Calculated properties

crystal; symmetry; system; method; remark; mean electron effective mass [electron masses]
rutile F₂Zn; P4₂/mnm; +0.8% [100] uniaxial strain; DFT-PBEsol; -; 0.42
AlNbO4; P-4m2; -; mBJ; doubtful; 0.93